DFT results

- ZrIrP (#62), (100) slab, slab thickness = 13.0 Å: optB88-vdW (remark: doubtful: it includes the strain energy of another functional's geometry) surface energy 2.77 J/m²
- ordered Mg₀.₅Zn₀.₅Ag (#225), (110) slab, slab thickness = 11.3 Å: r2SCAN+SOC (remark: doubtful: it includes the strain energy of another functional's geometry) surface energy 0.97 J/m²